## potassium neodymium double tungstate (KNdW2O8) (C2/m), T = 600 K
r2SCAN results
third- to second-order force ratio F_3/F_2 in percent at classical thermal displacements: 20
percent of heat-carrying phonon scattering due to four-phonon processes: 12
coherence contribution to lattice thermal conductivity in percent: 27

## α-gadolinium(III) sulfide, T = 300 K
r2SCAN results
third- to second-order force ratio F_3/F_2 in percent at classical thermal displacements: 16
percent of heat-carrying phonon scattering due to four-phonon processes: 6
coherence contribution to lattice thermal conductivity in percent: 9

## kyanite (Al2SiO5) (P-1), at 300 K
r2SCAN results
third- to second-order force ratio F_3/F_2 in percent at classical thermal displacements: 11
percent of heat-carrying phonon scattering due to four-phonon processes: 2
coherence contribution to lattice thermal conductivity in percent: 4

## BaYAgO3 (P2_1/m), T = 600 K
r2SCAN results
third- to second-order force ratio F_3/F_2 in percent at classical thermal displacements: 27
percent of heat-carrying phonon scattering due to four-phonon processes: 19
coherence contribution to lattice thermal conductivity in percent: 20